Simulation summary

formula	symmetry	case	experiment	theory	remark	result
BiSb3S3Te3	#8	2D slab, 2 layers	-	PBE+D3(BJ)	-	mean distance to the nearest neighbour 2.848 Å; height between the outermost atoms 16.85 Å; mean spacing of the layers 9.656 Å
GaAlO3(0001) surface	#148	4.5 Å film	-	DFT-PBE	-	mean distance to the nearest neighbour 1.826 Å; distance between the film's outermost nuclei 2.799 Å; shortest distance between two atoms 1.803 Å
Ge3Si3N8	Cc	-	-	PET-OMat-S+D3(BJ) (machine-learned potential)	-	shear modulus (Hill average) 107.7 GPa; Young's modulus (Hill average) 272.6 GPa
Pd2CdHg3Al2	Pm	-	-	DFT-PBEsol	-	energy of formation -0.25 eV/atom
Mg3Cd	-	(10-11) film, about 7 Å thick	-	DFT-PBEsol	doubtful: the k-mesh, or the interpolation on it, may be too coarse	density of states within about 0.2 eV of the Fermi level 0.429 states/eV per atom
Ru3Ga(0001) surface	#194	10.8 Å film	-	DFT-PBE	-	density of states within about 0.2 eV of the Fermi level 1.318 states/eV per atom
1T-HfS2	-	-	a = 3.635, c = 5.856 Å, density 6.03 g/cm³	PBE+D3(BJ)	-	lattice constant a 3.598 Å; lattice constant c 5.756 Å; density 6.243 g/cm³; mean distance to the nearest neighbour 2.536 Å; mean spacing of the layers 5.755 Å
HfZrS4	#12	2D slab, 1 layer	-	DFT (LDA)	doubtful	mean electron mass 0.44 m_e
HgZnSe2	#160	In incorporated on the Hg sublattice, under -1% of biaxial strain in the (0001) plane ({111} on the underlying cubic axes), 1 in 7	-	DFT-r2SCAN	doubtful: it includes the strain energy of another functional's geometry	substitution energy -0.23 eV
alpha-Ge	-	neutral H interstitial, 32-atom cell	-	DFT-PBE	doubtful	net spin moment of the cell 0.147 μB; largest spin moment on one atom 0.010 μB
zinc-blende InP(1 1 0) surface	#216	12.6 Å film	ionisation energy 5.69 eV (zincblende, (110) face, 300 K, photoemission)	revTPSS	-	ionization energy 5.19 eV
rhombohedral Sb	R-3m	(0001) surface, 11.1 Å film	-	PBE+D3(BJ)	-	surface energy 0.44 J/m2
delafossite CuGaO2	-	neutral missing Ga atom, 28-atom cell	-	r2SCAN+D3(BJ)-ATM	-	net spin moment of the cell 3 μB; largest spin moment on one atom 0.344 μB
CdGeI4	#6	2D slab, 2 layers	-	DFT (LDA)	-	cleavage energy 0.20 J/m2
La3CuGeSe7	P63	neutral Ge-on-Se antisite (site 1 of 3), 24-atom cell, from the pure elements	-	DFT-PBE	-	defect formation energy 2.99 eV
TiNbAlC(11-20) surface	#164	6.1 Å film	-	PET-MAD-S 1.6 (machine-learned potential)	-	surface energy 2.62 J/m2